crystal & space group & system & method & remark & heat of formation [eV per atom] & lab value \\
\hline
CdI2-type cobalt ditelluride & - & - & r2SCAN & doubtful: it includes the strain energy of another functional's geometry & -0.16 & CoTe2 (Pnnm): formation enthalpy -19.5 kcal/mol (measured at 603-723 K, corrected to 298 K with estimated heat capacity change, emf cell) \\
GeO$_8$SiSn$_2$ & No. 6 & - & PBEsol & - & -1.91 & - \\
BiGaInSb & No. 160 & 4/4 superlattice & PBEsol & doubtful & 0.04 & - \\
CoGeNiSi & No. 11 & 1/1 superlattice & PBE & - & -0.39 & - \\
Au$_4$Pt & No. 166 & - & PET-OMat-S (machine-learned potential) & - & 0.00 & - \\
Ag$_2$MgSnY$_2$ & No. 156 & 2/2 superlattice & r2SCAN & - & -0.41 & - \\
Sn2Si2CGe3 & Pmm2 & - & r2SCAN & - & 0.26 & - \\
AlSnZr$_6$ & No. 200 & - & PBEsol & - & -0.34 & - \\